Computed values

bare Cu(111) slab, Si2Cl6 adsorbed on a full inhibitor layer of aniline (bound by aniline → C6H6N* + ½ H2; 5.4 per nm²), 1.48 nm² cell by r2SCAN+rVV10 -> shortest distance from the molecule's Cl to an inhibitor's H 2.80 Å, height of the precursor's Si above the undisturbed layer's top heavy atom 4.0 Å, net Bader charge of the adsorbed molecule 0.00 e
α-cristobalite SiO2(101) with 4.9 single silanols per nm², MoCl5 adsorbed on a full inhibitor layer of (dimethylamino)trimethylsilane (bound by SiMe3(NMe2) + H* → SiC3H9* + C2H7N; 2.5 per nm²), 1.63 nm² cell by r2SCAN+rVV10 -> shortest distance from the molecule's Cl to an inhibitor's H 2.79 Å, height of the precursor's Mo above the undisturbed layer's top heavy atom 2.2 Å, net Bader charge of the adsorbed molecule -0.02 e
bare Pt(111) slab, MoO2Cl2 adsorbed on a full inhibitor layer of butylphosphonic acid (bound by BuPO3H2 → PC4H10O3* + ½ H2; 4.8 per nm²), less one molecule per cell,, 1.67 nm² cell by r2SCAN+rVV10 (remark: the reference layer relaxed to a lower form) -> shortest distance from the molecule's Cl to an inhibitor's H 2.05 Å, shortest distance from the molecule's Mo to an inhibitor's O 2.10 Å, height of the precursor's Mo above the undisturbed layer's top heavy atom -1.7 Å, net Bader charge of the adsorbed molecule -0.16 e
model ruthenium native oxide, disordered RuO2 on Ru(0001), OH density 3.8 per nm², MoCl5 adsorbed on a full inhibitor layer of butanethiol (bound by BuSH + OH* → C4H9S* + H2O; 3.8 per nm²), 1.57 nm² cell by r2SCAN+rVV10 (remark: one patch of a glass that a learned potential made; the adsorbed precursor is ionized, so this holds only at about one per cell) -> shortest distance from the molecule's Cl to an inhibitor's H 2.63 Å, height of the precursor's Mo above the undisturbed layer's top heavy atom -0.7 Å, net Bader charge of the adsorbed molecule -0.58 e
bare Mo(110), MoCl5 adsorbed on a full inhibitor layer of FC6H4NH2 (bound by FC6H4NH2 → C6H5NF* + ½ H2; 2.6 per nm²), 1.54 nm² cell by r2SCAN+rVV10 (remark: the adsorbed precursor is ionized, so this holds only at about one per cell) -> shortest distance from the molecule's Cl to an inhibitor's H 2.49 Å, height of the precursor's Mo above the undisturbed layer's top heavy atom 1.3 Å, net Bader charge of the adsorbed molecule -0.86 e
OH-terminated amorphous HfO2 (6.7 OH nm⁻²), MoCl5 adsorbed on a full inhibitor layer of trimethoxy(propyl)silane (bound by Si(nPr)(OMe)3 + H* → SiC5H13O2* + CH4O; 2.5 per nm²), 1.19 nm² cell by r2SCAN+rVV10 (remark: one patch of a glass that a learned potential made) -> shortest distance from the molecule's Cl to an inhibitor's H 2.79 Å, height of the precursor's Mo above the undisturbed layer's top heavy atom 1.3 Å, net Bader charge of the adsorbed molecule -0.25 e
bare W(110), trichloro(cyclopentadienyl)hafnium adsorbed on a full inhibitor layer of (dimethylamino)trimethylsilane (bound by SiMe3(NMe2) → SiC5H14N* + ½ H2; 2.0 per nm²), 1.48 nm² cell by r2SCAN+rVV10 -> shortest distance from the molecule's Cl to an inhibitor's H 2.84 Å, height of the precursor's Hf above the undisturbed layer's top heavy atom 2.4 Å, net Bader charge of the adsorbed molecule -0.01 e
clean TiN (100) facet, MoCl5 adsorbed on a full inhibitor layer of phenylphosphonic acid (bound by PhPO3H2 → PC6H6O3* + ½ H2; 4.5 per nm²), 1.78 nm² cell by r2SCAN+rVV10 (remark: the adsorbed precursor is ionized, so this holds only at about one per cell) -> shortest distance from the molecule's Cl to an inhibitor's H 2.61 Å, height of the precursor's Mo above the undisturbed layer's top heavy atom 2.7 Å, net Bader charge of the adsorbed molecule -0.81 e